When the aqueous cleavage of the Si-Si bond of Si(SiH3)(CH3)(OH)-SiH3 (a cluster model of silicon with carbon) by F⁻ (3 extra explicit H2O, [etchant] = 1 M, associative pathway) is calculated with PBE0-D3(BJ)/SMD//B3LYP-D4 (remark: this method missed its lab check), the Gibbs free energy of association of the separated reactants into the reactant complex at 25 °C is 19.9 kJ mol⁻¹, the Gibbs energy of activation Δ‡G for TS1 measured from the isolated reactants (formation of the Si-F bond, 25 °C) is 61.7 kJ mol⁻¹, the G_rel of the 1st intermediate (adduct, T = 25 °C, referenced to separated reactants) is 57.1 kJ mol⁻¹, the Gibbs free energy ΔG at 25 °C of the second transition state, in which the Si–Si bond breaks, referenced to infinitely separated reactants is 68.1 kJ mol⁻¹, the G(INT2) − G(separated reactants) at 25 °C (bond broken, new group on the center) is 47.4 kJ mol⁻¹ and the Gibbs free energy of TS3 (H transfer) relative to the separated reactants at 25 °C is 47.3 kJ mol⁻¹.

When a single gas-phase pair of neutral Cr and Ru atoms (lowest state found, φ defined by V(r) = (Z_1Z_2e²/4πε_0r)φ(r)) is calculated with scalar-relativistic r2SCAN (remark: not checked against measurements), the ratio of the interatomic potential to the unscreened nuclear Coulomb repulsion at 0.25 Å is 0.177, the ratio of the interatomic potential to the unscreened nuclear Coulomb repulsion at 0.3 Å is 0.139, the ratio of the interatomic potential to the unscreened nuclear Coulomb repulsion at 0.35 Å is 0.108, the ratio of the interatomic potential to the unscreened nuclear Coulomb repulsion at 0.4 Å is 0.0863, the ratio of the interatomic potential to the unscreened nuclear Coulomb repulsion at 0.45 Å is 0.0696 and the ratio of the interatomic potential to the unscreened nuclear Coulomb repulsion at 0.5 Å is 0.0567.

When a free-standing (110) film of 6 cation layers cut from tetragonal (P42/nmc) HfO2 (indexed on a 3.6 × 3.6 × 5.2 Å cell, bare, held to its symmetry) is calculated with r2SCAN on r2SCAN+rVV10 geometries (remark: not checked against measurements; keeps its phase only while its symmetry is held), the surface energy per unit area (mean of both faces) is 2.00 J/m2, the energy measured from that of the bulk P21/c monoclinic structure is 688.5 meV per cation and the absolute vacuum-level difference between the two surfaces is 0.00 eV.

When oxygen interstitial (O_i) in amorphous In-Ga oxide with In:Ga = 1:5 (at a site where it rests at charge 0 as a peroxide ion, with O bonded to Ga at 1.96 Å, Ga at 1.98 Å, and O bonded to In at 2.06 Å, In at 2.26 Å, Fermi level at the conduction band minimum, against ½O2) is calculated with DFT-HSE06 (remark: a learned potential made the glass; not checked against measurements, and a related check on crystals missed; one site in one model), the formation energy in charge state 0 is 1.11 eV and the formation energy in charge state -2 is -1.68 eV.

When the reaction O-H* + Ru(dmbd)(CO)3 → O-Ru(CO)3(dmbd·H)* (Ru(dmbd)(CO)3 = tricarbonyl(2,3-dimethylbutadiene)ruthenium) at a full inhibitor layer of (dimethylamino)trimethylsilane (bound by SiMe3(NMe2) + H* → SiC3H9* + C2H7N; 0.7 per nm²) on model SiOCH: methylated a-SiO₂, 2.8 Si-CH₃ nm⁻², 1.4 OH nm⁻² (surface cell area 1.45 nm², p = 10 Pa) is calculated with transition-state theory on optB88-vdW//r2SCAN+rVV10 (remark: not checked against measurements; an unconfirmed saddle; one patch of a glass that a learned potential made; the product can fall back, so it assumes a further step that takes 1 s; the slab may have a lower form; with estimated vibrations), the log10(r_net / s⁻¹) per site at 150 °C, competing reactions neglected is -15.3, the log10(r_net / s⁻¹) per site at 250 °C, competing reactions neglected is -15.2 and the log10(r_net / s⁻¹) per site at 350 °C, competing reactions neglected is -15.2.

We ran DFT-HSE06 on orthorhombic Pca2_1 Hf₀.₅Zr₀.₅O₂ with Al and Y on 3.12% and 3.12% of the cation sites and compensating V_O on 1.56% of the O sites (fully relaxed (zero stress), one Hf₁₅Zr₁₅AlYO₆₃ SQS realization, single ferroelectric domain, Voigt axes 1 ∥ long lattice vector and 3 ∥ P counted from fluorite) (remark: not checked against measurements) and found that its elastic stiffness coefficient c11 (Voigt notation) is 317 GPa, its elastic stiffness coefficient c22 (Voigt notation) is 395 GPa, its elastic stiffness coefficient c33 (Voigt notation) is 396 GPa, its elastic stiffness coefficient c23 (Voigt notation) is 129 GPa, its elastic stiffness coefficient c13 (Voigt notation) is 91 GPa and its elastic stiffness coefficient c12 (Voigt notation) is 124 GPa.

We ran RPBE + harmonic transition-state theory on rescaled rev-vdW-DF2 geometries and vibrations on outward diffusion of C at the Nb(110) surface (1.6 C atoms/nm², from its most stable site 2.15 to 4.3 Å deep to that up to 2.15 Å deep) and found that its log₁₀ rate constant (s⁻¹) at 200 °C is -5.0, its log₁₀ rate constant (s⁻¹) at 300 °C is -1.8 and its log₁₀ rate constant (s⁻¹) at 400 °C is 0.4.

We ran transition-state theory on optB88-vdW//r2SCAN+rVV10 on the reaction O-H* + MoOCl4 → O-MoCl4(OH)* on (0001)-oriented 4H-SiC whose topmost Si atoms each carry one OH (surface cell area 0.98 nm², p = 10 Pa) (remark: r2SCAN+rVV10 missed its lab check on sticking probabilities; a lower path may exist; an electron probably moves on adsorption; on the hexagonally stacked one of this polytype's two terraces; the product can fall back, so it assumes a further step that takes 1 s; with estimated vibrations) and found that its log10(r_net / s⁻¹) per site at 150 °C, competing reactions neglected is -20.8, its log10(r_net / s⁻¹) per site at 250 °C, competing reactions neglected is -19.6, its log10(r_net / s⁻¹) per site at 350 °C, competing reactions neglected is -18.8 and its log10(r_net / s⁻¹) per site at 450 °C, competing reactions neglected is -18.2.

We ran HSE06 on r2SCAN geometries on an O atom (neighbours Ga at 1.94 Å (which has 3 O), Zn at 1.98 Å (4 O), Ga at 2.08 Å (5 O), In at 2.22 Å (5 O); 2.76 Å from the defect) at an O vacancy (charge +1; the missing O was bonded to 1 Ga and 3 Zn; nearest metals Ga at 1.7 Å, Zn at 1.7 Å, Zn at 2.2 Å, Zn at 2.6 Å and Zn at 2.9 Å) in amorphous multicomponent oxide with In, Ga and Zn cations in a mole ratio of 1:1:4 (remark: not checked against measurements; a learned potential made the glass; this form is never the stable one in HSE06) and found that its ¹⁷O Fermi contact term is -25.0 MHz, its ¹⁷O hyperfine principal value (smallest in magnitude) is -15.0 MHz, its ¹⁷O hyperfine principal value (intermediate in magnitude) is -15.2 MHz and its ¹⁷O hyperfine tensor eigenvalue of greatest magnitude is -44.6 MHz.

When an Oᵢ-Al_Si pair in diamond cubic silicon (charge 0, spin 1/2, about Cs symmetry, nucleus: Si with 4 Si at 2.36 to 2.37 Å, 3.66 Å from the atom with the most spin, mean of 2 alike) is calculated with r2SCAN on HSE06 geometries (remark: this charge is never the stable one; probably depends on the cell's size; sensitive to the k-mesh), the net unpaired spin inside the atomic Voronoi polyhedron is 0.022 electrons.

When chromium-doped ZrO₂, antipolar orthorhombic phase (Pbca), 6.25% of cation sites doped, 1.56% of oxygen sites vacant as compensation (no applied stress, one SQS realization with cell contents Zr₃₀Cr₂O₆₃) is calculated with r2SCAN+rVV10 (remark: not checked against measurements), the shortest pseudocubic lattice parameter is 5.030 Å, the intermediate edge length of the pseudocubic cell is 5.068 Å and the long-axis lattice parameter of the pseudocubic cell is 5.234 Å.

When wurtzite-type Al₀.₇₅Sc₀.₂₅N doped with hafnium on 8.33% of the cation sites and carbon on 8.33% of the anion sites (0 GPa, Al₃₂Sc₁₂Hf₄C₄N₄₄ quasirandom supercell, single configuration, one polar domain) is calculated with DFT-r2SCAN (remark: not checked against measurements), the elastic stiffness coefficient c11 (Voigt notation) is 309 GPa, the elastic stiffness coefficient c12 (Voigt notation) is 153 GPa, the elastic stiffness coefficient c13 (Voigt notation) is 127 GPa, the elastic stiffness coefficient c33 (Voigt notation) is 230 GPa and the elastic stiffness coefficient c44 (Voigt notation) is 108 GPa.

We ran LAK on r2SCAN geometries on an In atom (neighbours O at 2.09, 2.10, 2.12, 2.16 and 2.20 Å; nearest metal Zn at 3.01 Å; 4.8 Å from the defect) at an O vacancy (charge +1; the missing O was bonded to 2 Ga and 1 Zn; nearest metals Ga at 1.6 Å, Ga at 1.9 Å, Zn at 2.1 Å, Zn at 3.0 Å and In at 3.2 Å) in amorphous multicomponent oxide with In, Ga and Zn cations in a mole ratio of 2:1:2 (remark: not checked against measurements; a learned potential made the glass; the isotropic part lacks core polarization; this form is never the stable one in HSE06) and found that its ¹¹⁵In Fermi contact hyperfine coupling is 50.8 MHz, its smallest-magnitude eigenvalue of the In-115 hyperfine matrix is 47.5 MHz, its ¹¹⁵In HFCC (intermediate-magnitude principal component) is 48.0 MHz and its principal value of A(¹¹⁵In) with the largest magnitude is 56.8 MHz.

We ran DD-PBE0 on the F_O defect in a-In-Ga-Zn-O with a cation ratio of In:Ga:Zn = 1:4:1 (Ga–O bond distances of 1.80, 1.81 and 2.03 Å at this oxygen site before the defect is introduced) (remark: a learned potential made the glass; not checked against measurements; one site in one model) and found that its reaction energy for filling the oxygen vacancy with ½F₂ (charge state 0 → +1, Fermi level at the CBM, negative if favorable) is -3.16 eV and its reaction energy for filling the oxygen vacancy with ½F₂ (charge state +2 → +1, Fermi level at the CBM, negative if favorable) is -6.47 eV.

We ran optB88-vdW//rev-vdW-DF2 on the conversion of Al(N(CH₃)₂)2* and TiF₄* to Al(N(CH₃)₂)2F* and TiF₃* on aluminum-terminated γ-TiAl(110) (remark: this method puts whole depositions too far uphill) and found that its reaction energy with each species adsorbed separately is 0.36 eV.

We ran DFT-PBEsol on Heusler GeNi₂Zn (remark: not checked against measurements) and found that its Sharvin conductance per unit area through the (001) plane is 1.06 ×10¹⁵ S/m², its Sharvin conductance per unit area through the (110) plane is 1.04 ×10¹⁵ S/m², its Sharvin conductance per unit area through the (111) plane is 1.05 ×10¹⁵ S/m² and its ⟨G/A⟩ in the ballistic limit, averaged over all plane normals is 1.05 ×10¹⁵ S/m².